Simulation summary

hydroxyl-terminated α-Al2O3(0001) (15.3 μ-OH/nm²), band of the antisymmetric deformation of CH3 bonded to O (6 modes per cell) at the reacting site after the step O-H* + Hf(OMe)4 → O-Hf(OMe)3* + MeOH, 1.4 nm² surface cell / r²SCAN+rVV10 (remark: such values missed their lab check in r2SCAN+rVV10; the product may have lower forms) / harmonic band position averaged over modes with intensities as weights 1486 1/cm / harmonic wavenumber ν̃ of the deuterated analogue (D instead of H) 1073 1/cm
(2×1)-reconstructed Si(100) surface with each dimer capped by one OH and one H and all OH on the same side of the row, gain peak (mostly the umbrella of CH3 bonded to C) in the infrared difference spectrum (after less before, reacting groups only, field normal to the surface, 20 cm-1 line width) of the step O-H* + Hf(NEtMe)4 → O-Hf(NEtMe)3* + HNEtMe, 1.2 nm² surface cell / r²SCAN+rVV10 (remark: the product may have lower forms) / band position (harmonic approximation) 1395 1/cm
amorphous SiO2 surface carrying 4.1 × 10¹⁴ OH/cm², band of the Si-O stretch of OH bonded to Si (mixed with the motion of the slab's own bonds; the higher in wavenumber of 2 such; 2 modes per cell) at the reacting site after the step O-H* + SiMe2(NMe2)2 → O-SiMe(NMe2)2* + CH4, 1.5 nm² surface cell / r²SCAN+rVV10 (remark: such values missed their lab check in r2SCAN+rVV10; one small patch, and a learned potential made the glass; the product may have lower forms) / harmonic band position averaged over modes with intensities as weights 1005 1/cm / harmonic wavenumber ν̃ of the deuterated analogue (D instead of H) 1014 1/cm
(-111) facet of monoclinic HfO2 hydroxylated to 2.3 terminal and 2.3 bridging OH sites per nm², band of the bend of CH bonded to two C (the 4th highest in wavenumber of 9 such; 2 modes per cell) at the reacting site after the step OH* + aniline → NHPh* + H2O, 1.3 nm² surface cell / rev-vdW-DF2 (remark: such values missed their lab check in r2SCAN+rVV10; the product may have lower forms) / harmonic band position averaged over modes with intensities as weights 1158 1/cm
HfSiO4 (No. 141), H_i-Si_Hf pair, charge +1, C1 symmetry, local vibrational mode: the highest of 3, mainly a stretch of O-H / RPBE at r²SCAN's lattice (remark: rough, as the stretch pulls hard on its neighbours) / harmonic wavenumber ν̃ 2900 1/cm
4H-SiC (No. 186), O_i-B_C pair, 4H polytype, charge -1, Cs symmetry, local vibrational mode: the highest of 2, shared by the defect's O and B / HSE06 at r²SCAN's lattice / harmonic wavenumber ν̃ 1292 1/cm
β-Si3N4(0001) with surface densities of 6.0 nm⁻² for NH2 and 6.0 nm⁻² for NH, band of the wag of NH2 bonded to two Si (one mode per cell) at the reacting site after the step N-H* + MoF6 → N-MoF5* + HF, 1.5 nm² surface cell / DFT (PBEsol) (remark: such values missed their lab check in r2SCAN+rVV10; the product may have lower forms) / band position (harmonic approximation) 1255 1/cm
monoclinic Ga2O3, H_i-S_O pair, charge +1, at a 3-fold site of O, C1 symmetry, local vibrational mode: the 2nd highest of 2, a bend or wag of H across its bond to O / PBEsol at r²SCAN's lattice (remark: the structure may be metastable in r2SCAN) / harmonic wavenumber ν̃ 973 1/cm
hydroxylated (111) facet of bixbyite-structured In2O3 with 3.4 bridged OH groups/nm², band of the bend of OH bonded to three In (the lower in wavenumber of 2 such; 3 modes per cell) at the reacting site before the step O-H* + HfCl4 → O-HfCl3* + HCl, 1.8 nm² surface cell / r²SCAN+rVV10 (remark: such values missed their lab check in r2SCAN+rVV10) / harmonic band position averaged over modes with intensities as weights 575 1/cm / harmonic wavenumber ν̃ of the deuterated analogue (D instead of H) 430 1/cm
InGaZnO4 (No. 10), Zn_Ga-N_O pair, Ga and Zn ordered in rows, charge +3, C1 symmetry, local vibrational mode: the 2nd highest of 3, an asymmetric O-N-O stretch / RPBE at r²SCAN's lattice (remark: its lab check passed, but had no case like this) / harmonic wavenumber ν̃ 892 1/cm
hexagonal GaN, N_Ga center, charge 0, C3v symmetry, local vibrational mode: the 3rd highest of 4 found about its light atoms, 2-fold degenerate, in a phonon gap / r2SCAN meta-GGA (remark: its lab check passed, but had no case like this; the structure may be metastable in r2SCAN; further local modes may be missing; may depend on the cell's size and k-points) / harmonic wavenumber ν̃ 444 1/cm / harmonic vibrational frequency ω calculated with the smaller number of displacements used for comparing DFT functionals 450 1/cm / localised-mode wavenumber in the harmonic approximation for ¹⁵N rather than ¹⁴N on the defect's N site 439 1/cm
gaseous AsH2Br⁻, doublet, anion of: bromoarsine / ωB97X-D3(BJ) / ω_harm (mode 1 of 6, numbered by increasing wavenumber) 110 1/cm / ω_harm (mode 2 of 6, numbered by increasing wavenumber) 297 1/cm / ω_harm (mode 3 of 6, numbered by increasing wavenumber) 353 1/cm / ω_harm (mode 4 of 6, numbered by increasing wavenumber) 1010 1/cm / ω_harm (mode 5 of 6, numbered by increasing wavenumber) 2224 1/cm / ω_harm (mode 6 of 6, numbered by increasing wavenumber) 2232 1/cm